compound	space group	case	functional	remark	result
gallium zinc oxide (amorphous, 5 Ga per 1 Zn)	-	O atom (bonded to 3 Ga; 2.73 Å from the defect) at an O vacancy holding one H (charge +1; as H on metal; the missing O was bonded to 3 Ga; nearest metals Ga at 1.6 Å, Ga at 1.9 Å, Ga at 3.0 Å, Ga at 3.2 Å and Ga at 3.6 Å)	r2SCAN	not checked against measurements; a learned potential made the glass; includes a lasting rearrangement of the glass; without the cell's charged background, about 0.2 eV higher per unit of positive charge; with the core hole its sign may differ	ΔE_B(O 1s, initial state) with respect to the pristine-film O average 0.72 eV; initial-state O 1s core-level binding energy shift relative to the same atom in the defect-free structure 0.17 eV
baddeleyite-type HfO2	-	Lu–Zr defect pair (Lu_Hf–Zr_Hf), charge +1, spin 1, about C1 symmetry, nucleus: Hf with 7 O at 2.04 to 2.20 Å, 2.11 Å from the atom with the most spin	HSE06	the isotropic part lacks core polarization	hafnium-177 hyperfine interaction tensor eigenvalue closest to zero -9.16 MHz; intermediate-magnitude principal value of the ¹⁷⁷Hf hyperfine tensor -9.88 MHz; ¹⁷⁷Hf principal hyperfine coupling constant (largest in magnitude) -10.6 MHz
a rearranged form of bare β-Si3N4(0001), after adsorbing 4.0 Cl per nm²	-	1.50 nm² cell	r2SCAN+rVV10	a rebuilt layer, which a real surface needn't reach	mean QTAIM (Bader) atomic charge in the starting surface, surface Si subsequently bonded to 1 added Cl 3.11 e; mean net atomic charge (Bader) after modification, surface Si with 1 added Cl neighbors 3.16 e; avg. Si-N back bond length, surface before modification, intact bonds, surface Si with 1 added Cl 1.722 Å; average length of the unbroken Si–N back bonds after surface modification, for surface Si atoms with 1 added Cl attached 1.723 Å
w-AlN	-	O incorporated on the N sublattice, spin magnetic moments of 0 and 1 μB in charge states +1 and 0, respectively	r2SCAN	one charge is never the lowest (negative U); such values missed their lab check	relaxation energy in charge state +1, from the equilibrium geometry of charge state 0 1.59 eV; S (q = +1, from the q = 0 geometry) 27; effective vibrational energy ħΩ of the charge +1 state along the +1/0 configuration coordinate 55 meV; effective vibrational energy ħΩ of the charge 0 state along the +1/0 configuration coordinate 51 meV; emission linewidth at 0 K for hole capture by the 0 charge state 0.76 eV
indium zinc oxide (amorphous, 1 In per 5 Zn)	-	O atom (bonded to 1 In and 3 Zn; 3.91 Å from the defect) at interstitial H (charge -1; as H on metal; nearest metals Zn at 1.7 Å, Zn at 1.7 Å, Zn at 2.1 Å, Zn at 2.6 Å and In at 3.1 Å)	r2SCAN	such values missed their lab check; a learned potential made the glass; usually not the lowest form at this charge; the sign means little, as η is near 1	¹⁷O quadrupole coupling C_Q (eQV_zz/h) -2.12 MHz; quadrupolar asymmetry parameter η_Q 0.90
reaction in which H2O2 in water oxidizes the germanium–silicon bond of the SiGe model cluster GeH2F-SiH3	-	3 additional explicit waters, etchant concentration 1 mol L⁻¹, via a stepwise oxidation mechanism, not the lowest route located	ωB97M-V/C-PCM//B3LYP-D4	this method missed its lab check; ωB97M-V's barriers for Ge and SiGe are far above those from measured etch rates	free energy of activation ΔG_act (25 °C, max. rise from reactants or any prior minimum) 112.0 kJ mol⁻¹
wurtzite ZnO	P63mc	Pb on Zn's site, charge +1, spin 1/2, about C3v symmetry, nucleus: Zn with 4 O at 1.95 to 2.01 Å, 3.31 Å from the atom with the most spin, mean of 3 alike	r2SCAN on HSE06 geometries	-	⁶⁷Zn electric quadrupole coupling e²qQ/h 12.2 MHz; net unpaired spin inside the atomic Voronoi polyhedron 0.002 electrons
gas-phase abstraction Rh(EtCp)(cod) + OH → Rh(cyclo[C(CH2CH2)CHCHCHCH])(cod) + H2O	-	cod: 1,5-cyclooctadiene	ωB97M-V//ωB97X-D3(BJ)	this method missed its lab check on transition metals' reaction enthalpies	H(products) − H(reactants) at 298 K -66.2 kJ mol⁻¹; molar Gibbs energy change on reaction at 100 °C and a pressure of 1 bar -72.7 kJ mol⁻¹; molar Gibbs energy change on reaction at 200 °C and a pressure of 1 bar -74.7 kJ mol⁻¹; molar Gibbs energy change on reaction at 300 °C and a pressure of 1 bar -76.8 kJ mol⁻¹; molar Gibbs energy change on reaction at 400 °C and a pressure of 1 bar -79.0 kJ mol⁻¹
argutite (GeO2)	-	Ru incorporated on the Ge sublattice, spin magnetic moments of 3 and 2 μB in charge states +1 and 0, respectively	DD-r2SCAN + one-dimensional multiphonon theory with HSE06 coupling	other routes probably dominate; such values missed their lab check badly, and real capture can be far faster	hole capture cross-section σ_p at 300 K via direct multiphonon emission, defect charge q = 0 before capture 9.9e-24 cm²
AlAs	F-43m	in biaxial tension in (100), equal strains in the plane, free along its normal	r2SCAN	-	separation of the aluminum–arsenic neighbours most extended by the load when biaxially strained by 22% 2.661 Å; separation of the aluminum–arsenic neighbours most extended by the load when biaxially strained by 24% 2.671 Å
decomposition of *Mo(PF3)6 to *Mo(PF3)5 and *PF3 on CO-modified Mo(110) (CO coverage 8.0 nm⁻²)	-	1.75 nm² of surface per periodic cell	optB88-vdW//rev-vdW-DF2	the same calculation in rev-vdW-DF2 missed its lab check on clean surfaces' barriers	activation energy from the adsorbed reactant 1.28 eV; E_a,app (from the gas-phase reactant) 0.42 eV
tetragonal TiBaO3	-	vanadium incorporated on the Ba sublattice, using elemental reference phases for the atomic chemical potentials	rev-vdW-DF2 with HSE06 band edges	the perfect host is probably unstable at 0 K; not checked against measurements	defect formation energy at mid-gap 1.88 eV; stable charge state q at midgap E_F 3 e
RhCl(PF3)2* dissociation into RhCl(PF3)* and PF3* on Al-precovered Rh(211) (5.6 Al/nm²)	-	1.78 nm² of surface per periodic cell	harmonic transition-state theory on RPBE//rev-vdW-DF2	may be too fast, as any rise to the separated fragments isn't counted	common logarithm of the reaction probability per molecule striking the surface from the gas at 300 °C 0.0
Ti-site Zr in amorphous Ti35Al15N50	-	average over sites	r2SCAN	a learned potential made the glass	atoms-in-molecules (AIM) charge on Zr 2.00 e; volume enclosed by the zero-flux surfaces around Zr 12.8 Å^3; local moment on the Zr atom 0 μ_B; nearest-neighbour distance from Zr 2.10 Å
Si dangling bond (backed by two Si and one O) with Sb in place of the Si near the interface of La-doped HfO2/SiO2 on Si(001)	-	0.4 Å into the silicon from its lower (001) interface with SiO2 (interface 4)	HISS	one site in one model; shallow levels aren't counted	single stable charge state over the full range of E_F in the Si gap 0.00 e
amorphous In-Ga-Zn oxide (In:Ga:Zn = 1:1:2)	-	In atom (bonded to 5 O; 2.74 Å from the defect) at an O vacancy (charge 0; the missing O was bonded to 1 In and 2 Zn; nearest metals Zn at 1.9 Å, Zn at 2.0 Å, Ga at 2.7 Å, In at 2.7 Å and Zn at 3.5 Å)	r2SCAN	not checked against measurements; a learned potential made the glass; with the core hole its sign may differ	ΔE_B(In 1s, initial state) with respect to the pristine-film In average 0.12 eV; initial-state In 1s core-level binding energy shift relative to the same atom in the defect-free structure 0.02 eV
amorphous form of Ga2O3	-	O atom (bonded to 3 Ga; 2.79 Å from the defect) at an O vacancy holding one H (charge +1; as H on metal; the missing O was bonded to 3 Ga; nearest metals Ga at 1.7 Å, Ga at 1.9 Å, Ga at 2.3 Å, Ga at 3.0 Å and Ga at 3.7 Å)	r2SCAN	not checked against measurements; a learned potential made the glass; without the cell's charged background, about 0.2 eV higher per unit of positive charge; with the core hole its sign may differ	ΔE_B(O 1s, initial state) with respect to the pristine-film O average 0.19 eV; initial-state O 1s core-level binding energy shift relative to the same atom in the defect-free structure 0.12 eV
TiBr4* → TiBr3* + Br* step on Al-terminated Al3Ti(110) at a CH3CH(CH2)CH3 precoverage of 3.6 nm⁻²	-	1.4 nm² of surface per periodic cell	r2SCAN+rVV10//rev-vdW-DF2	the same calculation in rev-vdW-DF2 missed its lab check on clean surfaces' barriers; the layer rearranges into a higher form than its reference, and a lower one may exist; it binds differently on the clean surface; the clean surface's value is doubtful	ΔE_TS relative to the clean surface (gas-phase reference for both) 2.25 eV
N on Si's site with added H near the interface of SiO2 on Si0.75Ge0.25(001) strained to Si	-	3.8 Å from interface 1 on the Si0.75Ge0.25 side	HSE06	one site in one model	total spin magnetisation in charge state -1 1 μ_B; max. Hirshfeld spin per atom (Si, q = -1) 0.45 μ_B
a single C adatom on Nb(100)	-	-	transition-state theory on r2SCAN+rVV10	this method missed its lab check on barriers	single-path hopping rate in the most favourable direction at 25 °C 1.6e-19 s⁻¹; single-path hopping rate in the most favourable direction at 100 °C 4e-13 s⁻¹; single-path hopping rate in the most favourable direction at 250 °C 8.3e-06 s⁻¹; single-path hopping rate in the most favourable direction at 400 °C 0.095 s⁻¹
Ta2N	P-31m	Pt migration by the vacancy mechanism, on Ta's site, paired with a vacancy of Ta	PBEsol on r2SCAN geometries	the same calculation in r2SCAN missed its lab check	Q at fixed vacancy concentration 3.10 eV
the reaction HCOOH* → CHOH* + O* on Ru(10-15) precovered with 1.2 dmbd per nm²	-	1.69 nm² cell, dmbd: 2,3-dimethylbutadiene	RPBE//rev-vdW-DF2	an adsorbed state may be short-lived	activation energy from the adsorbed reactant 0.74 eV
NiSi2	Fm-3m	La migration by the vacancy mechanism, on Si's site, paired with a vacancy of Si	RPBE on r2SCAN geometries	the same calculation in r2SCAN missed its lab check; an upper bound	Q at fixed vacancy concentration -0.94 eV
amorphous In-Ga oxide (In:Ga = 2:1)	-	O atom (bonded to 1 In and 2 Ga; 3.12 Å from the defect) at an O vacancy (charge 0; the missing O was bonded to 4 In; nearest metals In at 1.8 Å, In at 2.1 Å, In at 2.3 Å, In at 2.7 Å and Ga at 3.7 Å)	LAK on r2SCAN geometries	such values missed their lab check; a learned potential made the glass	¹⁷O quadrupole coupling C_Q (eQV_zz/h) 5.37 MHz